According to r2SCAN+rVV10, Bi₄V₂O₁₁ in P1 has an electron effective mass at 18° from the a axis of 3.5 mₑ, an effective mass of electrons (17° from the normal to the a–c plane) of 7.0 mₑ and an electron effective mass along a direction 17° from [001] of 7.7 mₑ. At the r²SCAN level, IrGa3 in P42/mnm shows a hydrostatic pressure coefficient of the energy gap of 9.0 meV/GPa, a calculated slope of Eg versus the natural logarithm of volume of -1.06 eV, a calculated hydrostatic deformation potential of the lowest direct gap (dE/d ln V) of -1.06 eV and a bulk modulus of 118 GPa. At the r²SCAN level, K₃NbO(HF₂)F₅ in C2/c shows a K 3p orbital occupancy per atom of 6.0, a centroid of the occupied K 3p PDOS (E_VBM = 0) of -9.80 eV, a Nb 4d orbital occupancy per atom of 2.4, a centroid of the occupied Nb 4d PDOS (E_VBM = 0) of -3.00 eV, an O 2p orbital occupancy per atom of 4.7 and a centroid of the occupied O 2p PDOS (E_VBM = 0) of -0.38 eV. At the r²SCAN level, Zr₂FeIr in P4/mmm shows an average net Bader charge per Zr atom of 1.48 e, an average net Bader charge per Fe atom of -1.17 e and an average net Bader charge per Ir atom of -1.79 e. At the r²SCAN level, NaNiMnTe₃ in P2₁/m shows a Vzz at the Na nucleus of 0.43 ×10²¹ V/m², an electric field gradient asymmetry η at the sodium nucleus of 0.11, a Na quadrupolar coupling magnitude of 1.08 MHz, a maximum sodium nuclear quadrupole resonance (NQR) frequency of 0.540 MHz, a Vzz at the Ni nucleus of 1.91 ×10²¹ V/m² and an electric field gradient asymmetry η at the nickel nucleus of 0.21. According to r²SCAN, Tl3Ba2PaO6 in C2/m has a hole eff. mass (b direction) of 0.92 mₑ, a hole mass 6° off the ab-plane normal of 1.0 mₑ and a hole band mass in a direction inclined at 6° to [100] of 2.9 mₑ. According to r2SCAN+rVV10, Fr₂TlBr₄ in I4/mmm has a Vzz at the Fr nucleus of -3.26 ×10²¹ V/m², an electric field gradient asymmetry η at the francium nucleus of 0.00, a Vzz at the Tl nucleus of 3.62 ×10²¹ V/m² and an electric field gradient asymmetry η at the thallium nucleus of 0.00. At the r²SCAN level, Sr₂Pt₄Sn₃Bi in P-4m2 shows a Pt 5d orbital occupancy per atom of 9.2, an EF-referenced center of mass of the occupied Pt 5d partial DOS of -3.37 eV, a Sn 5s orbital occupancy per atom of 1.5, an EF-referenced center of mass of the occupied Sn 5s partial DOS of -7.75 eV, a Sn 5p orbital occupancy per atom of 2.9 and an EF-referenced center of mass of the occupied Sn 5p partial DOS of -3.35 eV. According to r²SCAN, Ba3Pd7Au2 in R-3m has a colour parameter L* of 77, a colour parameter a* of 2, a color parameter b* of 1 and a C* value in CIELAB color space of 2. According to r2SCAN+U, FeV₃O₈ in C2 has an effective mass of electrons of 2.20 mₑ. At the r2SCAN+rVV10 level, Rb2MgCdCl6 in R-3m shows an energy above the convex hull of 18 meV atom⁻¹, an atomization energy per atom of 3.32 eV/atom and a mass per unit volume of 3.24 g/cm^3. At the r2SCAN+U level, Mn₂(SO₄)₃ in R-3 shows a V/N of 12.8 Å3/atom.